At the r2SCAN on HSE06 geometries level, N on O's site in hexagonal La2O3 (space group P-3m1) (charge 0, spin 1/2, on the O site with 6 La at a mean 2.73 Å, about D3d symmetry, nucleus: La with 7 O at 2.36 to 2.74 Å, 4.78 Å from the atom with the most spin, mean of 6 alike) (remark: the isotropic part lacks core polarization) shows an A_iso(¹³⁹La) of 0.79 MHz and an axial component T of the ¹³⁹La A-tensor (A∥ = a_iso + 2T) of 0.26 MHz.